Relaxed structures from a DFT study of the gas-phase silylation Mo(N(CH3)2)4 + Si2H6 → Mo(N(CH3)2)3(SiH3) + SiH3N(CH3)2

They can include metastable forms and fragments. Learned potentials proposed many of the starting structures.

The products' complex (8 C, 30 H, 1 Mo, 4 N and 2 Si atoms, singlet), relaxed in ωB97X-D3(BJ):
45
pbc="F F F"
Mo -0.406 0.135 0.096
C 0.247 1.576 -2.65
H 0.058 2.497 -2.084
H 1.051 1.784 -3.383
H -0.666 1.317 -3.207
N 0.652 0.492 -1.755
C 0.69 -0.761 -2.525
H -0.273 -0.94 -3.029
H 1.491 -0.719 -3.285
H 0.886 -1.62 -1.869
C -0.258 -2.357 1.717
H 0.279 -3.271 1.401
H -1.037 -2.668 2.438
H 0.442 -1.701 2.249
N -0.866 -1.658 0.59
C -1.911 -2.498 0.013
H -2.776 -2.592 0.697
H -1.525 -3.517 -0.176
H -2.267 -2.091 -0.94
C -2.308 0.874 2.397
H -2.424 -0.212 2.501
H -2.06 1.308 3.382
H -3.272 1.298 2.061
N -1.261 1.158 1.439
C -1.004 2.567 1.182
H -0.581 3.064 2.073
H -0.256 2.67 0.368
H -1.917 3.096 0.86
C 2.558 -1.441 0.379
H 2.233 -2.039 -0.481
H 2.368 -2.022 1.292
H 3.649 -1.276 0.302
N 1.85 -0.149 0.42
C 2.16 0.505 1.706
H 3.249 0.591 1.854
H 1.732 -0.07 2.542
H 1.734 1.518 1.727
Si 2.445 0.939 -0.96
H 3.018 0.53 -2.291
H 3.81 1.103 -0.283
H 1.961 2.344 -0.783
Si -2.468 0.483 -1.258
H -2.562 -0.223 -2.583
H -2.748 1.922 -1.604
H -3.717 0.052 -0.538

The products' complex (8 C, 30 H, 1 Mo, 4 N and 2 Si atoms, singlet), relaxed in ωB97X-V:
45
pbc="F F F"
Mo -0.432 0.131 0.084
C 0.259 1.597 -2.657
H 0.079 2.525 -2.093
H 1.064 1.797 -3.392
H -0.659 1.346 -3.216
N 0.656 0.508 -1.759
C 0.697 -0.739 -2.547
H -0.267 -0.92 -3.052
H 1.494 -0.681 -3.313
H 0.907 -1.609 -1.905
C -0.27 -2.359 1.723
H 0.275 -3.274 1.415
H -1.054 -2.675 2.44
H 0.422 -1.698 2.263
N -0.877 -1.668 0.588
C -1.908 -2.529 0.01
H -2.767 -2.646 0.7
H -1.5 -3.54 -0.186
H -2.28 -2.126 -0.941
C -2.289 0.888 2.44
H -2.423 -0.196 2.561
H -1.999 1.326 3.413
H -3.255 1.33 2.133
N -1.267 1.144 1.444
C -0.989 2.545 1.165
H -0.517 3.042 2.032
H -0.272 2.626 0.318
H -1.903 3.095 0.875
C 2.546 -1.433 0.4
H 2.224 -2.039 -0.459
H 2.351 -2.009 1.317
H 3.64 -1.273 0.328
N 1.84 -0.135 0.43
C 2.155 0.517 1.72
H 3.247 0.593 1.869
H 1.723 -0.057 2.557
H 1.738 1.537 1.745
Si 2.471 0.944 -0.956
H 3.039 0.513 -2.282
H 3.831 1.086 -0.266
H 2.008 2.361 -0.803
Si -2.53 0.466 -1.294
H -2.603 -0.237 -2.623
H -2.823 1.905 -1.639
H -3.78 0.017 -0.585
